Calculated properties

| crystal | symmetry | functional | E(VB) − E(VB−1) [eV] |
|---|---|---|---|
| Na2TlSbS4 | P-421c | r²SCAN+rVV10 | 0.00 |
| Cd4BeTe5 | I-4 | r²SCAN+rVV10 | 0.00 |
| C6H26N4O10S2 | P-1 | r²SCAN+rVV10 | 0.00 |
| Fr2TlBiI6 | Fm-3m | r²SCAN+rVV10 | 1.17 |
| Ca5Se4S | Immm | r²SCAN+rVV10 | 0.00 |
| K2LaAcO4 | P2/m | r²SCAN | 0.01 |
| CsB5O8 | P21/c | r²SCAN | 0.00 |
| CaY2F8 | C2/m | r²SCAN | 0.02 |